tetragonal Ga2Ni4Ca (No. 136); r2SCAN; theoretical density 7.01 g cm⁻³; energy relative to competing phases 54 meV/atom; cohesive energy per atom 4.11 eV atom⁻¹; DOS at the Fermi level 0.58 per eV per atom
chalcopyrite AlCuS2 (101) surface (No. 122); HSE06, with the vacuum from r2SCAN; electron affinity (EA) from the HSE06 hybrid functional 3.17 eV; HSE06 ionization potential 6.32 eV
LaSb2O4Cl (P4/mmm); LDA; net magnetization 0.00 μB per atom
tetragonal Zr2As3Se (No. 129); r2SCAN; formation energy per atom -1.07 eV atom⁻¹